## InLiTe₂ [P3m1, trigonal]
LAK results
electron band mass: 0.12 m₀

## CO2 [C2/c]
DFT-PBEsol results
electron band mass: 0.96 m₀

## ordered Al₀.₂₅In₀.₇₅P [P4̄3m, cubic]
DFT (LDA) results
electron band mass: 0.11 m₀

## ordered InP₀.₇₅As₀.₂₅ [R3m, rhombohedral]
DFT-PBEsol results
remark: doubtful: the gap is so narrow that the bands may be inverted
electron band mass: 0.02 m₀

## InSc3O6 [Cm]
DFT-PBEsol results
electron band mass: 0.65 m₀

## ordered In₀.₅Ga₀.₅Te, 2D form
DFT-PBEsol results
remark: doubtful
electron band mass: 0.12 m₀

## AlScLa₂O₆ [I4/m, tetragonal]
DFT-r2SCAN results
electron band mass: 0.67 m₀

## MgGeO2 [Pmn21]
DFT-PBEsol results
electron band mass: 0.64 m₀

## YScH6O6 [P-6]
DFT-PBEsol results
electron band mass: 0.58 m₀

## Al₂CS [R3m, rhombohedral]
DFT-PBE results
electron band mass: 0.33 m₀

## AlNbC2 [P63mc]
DFT-PBEsol results
electron band mass: 0.50 m₀

## tetragonal SnSrO₃ [I4/mcm, tetragonal], +3% biaxial strain in the (100) plane, other dimensions held
DFT-PBEsol results
electron band mass: 0.28 m₀